DFT results

When SiCl4 adsorbed on amorphous HfO2 surface bearing 6.7 OH groups per nm² (in-plane cell area 1.19 nm²) is calculated with optB88-vdW//r2SCAN+rVV10 (remark: not checked against measurements; one patch of a glass that a learned potential made), the molecular ΔE_ads (negative for binding) is -1.30 eV.

When (cyclopentadienyl)tris(dimethylamido)hafnium adsorbed on Mo(110) with a (2×1) array of threefold-coordinated O adatoms at a coverage of 0.5 ML (in-plane cell area 1.12 nm²) is calculated with transition-state theory on optB88-vdW//r2SCAN+rVV10 (remark: not checked against measurements; crowded by its periodic images), the activation energy for molecular desorption from the Arrhenius equation at 250 °C is 1.57 eV, the decadic logarithm of the molecular desorption rate constant in s⁻¹ at 150 °C is 4.3, the decadic logarithm of the molecular desorption rate constant in s⁻¹ at 250 °C is 7.9, the decadic logarithm of the molecular desorption rate constant in s⁻¹ at 350 °C is 10.3 and the decadic logarithm of the molecular desorption rate constant in s⁻¹ at 450 °C is 12.0.